formula, symmetry, case, method, remark, result
SrBiFeSnO6, R3, -, DFT-PBEsol, not the ground state, lowest optical phonon frequency at Γ (imaginary shown as negative) 99.55 cm^-1
tetragonal YCu₄Al₂ intermetallic, I4/mmm, "ε_biax = -3.6% in the (001) plane, all other strains zero", DFT-r2SCAN, -, DOS within ~0.2 eV of EF 0.349 states/eV per atom; strain energy 42.38 meV atom⁻¹; ⟨σ∥⟩ (tension positive) -13.73 GPa
Lu2Te3, R-3m, -, HSE06+D3(BJ), -, theoretical Eg (direct) 2.260 eV; median optical transition energy 4.699 eV
cubic CrRu₃ intermetallic, Pm3̄m, using the CrCo₃ cell parameters, DFT-r2SCAN, -, magnetic moment 0.0 Bohr magnetons per atom
trigonal hafnium titanium niobium carbide Hf₂TiNb₃C₂, P3m1, -, PET-OMat-S (machine-learned potential), without LO-TO splitting, highest-frequency Γ mode without LO–TO splitting 587 cm^-1
AgAuCl4, C2/m, +4.5% uniaxial strain along [001], r2SCAN+D3(BJ), -, theoretical Eg (direct) 0.952 eV
trigonal tin magnesium sulfide SnMg₂S₃, P3m1, -, HLE17, -, harmonic average of the effective mass of holes over crystal directions 1.722 m₀
tetragonal In₂AsBi, I4̄2d, -, DFT-HSE06, -, theoretical VBM–CBM gap 0.0 eV